Computed values

1. Sc2ThS4 [C2/m, No. 12]: DFT-r2SCAN crystal density 4.77 g/cc, cohesive energy (E_coh) 5.86 eV per atom, electronic DOS g(EF) 0.413 per eV per atom
2. LaTaO4 [I41/amd]: DFT-PBE crystal density 6.31 g/cc, E_hull (compound itself excluded from the hull) 54 meV/atom, cohesive energy (E_coh) 7.33 eV per atom
3. Sr2MgPoO6 [P21/c]: DFT-r2SCAN crystal density 6.28 g/cc, E_hull (compound itself excluded from the hull) -36 meV/atom, cohesive energy (E_coh) 4.75 eV per atom
4. LiMn3O2F3 [P-4m2, No. 115]: r2SCAN+U crystal density 3.98 g/cc, E_hull (compound itself excluded from the hull) 82 meV/atom
5. LiAlP2S6 [C2/c, No. 15]: r2SCAN+rVV10 crystal density 2.34 g/cc, E_hull (compound itself excluded from the hull) -19 meV/atom, cohesive energy (E_coh) 3.86 eV per atom
6. 1T-PdSe2 [P-3m1]: rev-vdW-DF2 crystal density 7.35 g/cc, electronic DOS g(EF) 0.453 per eV per atom; vs experimental value: PdSe2 (distorted pyrite-type orthorhombic, Pbca): density = 6.77 g/cm³
7. platinum(II) sulfide [P4_2/mmc, No. 131]: r2SCAN+rVV10 crystal density 10.22 g/cc, cohesive energy (E_coh) 5.12 eV per atom; vs experimental value: density = 10.04 g/cm³ (300 K), cohesive energy = 4.83 eV per atom
8. Ag2BiF7 [C2/c]: r2SCAN+rVV10 crystal density 5.74 g/cc, cohesive energy (E_coh) 3.28 eV per atom
9. Rb2FeI4 [P-1, No. 2]: r2SCAN+U+rVV10 crystal density 4.06 g/cc, E_hull (compound itself excluded from the hull) -11 meV/atom
10. lithium metagermanate [C2, No. 5]: DFT-r2SCAN crystal density 3.57 g/cc, cohesive energy (E_coh) 4.61 eV per atom; vs experimental value: Li2GeO3 (Cmc21): density = 3.53 g/cm³ (294 K)
11. VF3 [I4/mcm]: r2SCAN+U crystal density 3.25 g/cc, E_hull (compound itself excluded from the hull) 9 meV/atom; vs experimental value: VF3 (hexagonal, R-3c): density = 3.363 g/cm³
12. C15b GdMgNi4: DFT-r2SCAN crystal density 8.19 g/cc, E_hull (compound itself excluded from the hull) -44 meV/atom, cohesive energy (E_coh) 4.37 eV per atom, electronic DOS g(EF) 0.51 per eV per atom
13. MoPt3 [Pmmm, No. 47]: DFT-r2SCAN crystal density 18.63 g/cc, E_hull (compound itself excluded from the hull) 46 meV/atom, cohesive energy (E_coh) 5.94 eV per atom, electronic DOS g(EF) 0.66 per eV per atom
14. strontium azide [C2/c, No. 15]: DFT-r2SCAN crystal density 2.76 g/cc, E_hull (compound itself excluded from the hull) 90 meV/atom, cohesive energy (E_coh) 4.55 eV per atom; vs experimental value: Sr(N3)2 (Fddd): density = 2.73 g/cm³
15. KBrF4 [I4/mcm]: r2SCAN+rVV10 crystal density 3.18 g/cc, E_hull (compound itself excluded from the hull) -73 meV/atom, cohesive energy (E_coh) 2.77 eV per atom
16. ScPt2In [Fm-3m]: DFT-r2SCAN crystal density 13.01 g/cc, E_hull (compound itself excluded from the hull) 12 meV/atom, cohesive energy (E_coh) 5.46 eV per atom, electronic DOS g(EF) 0.43 per eV per atom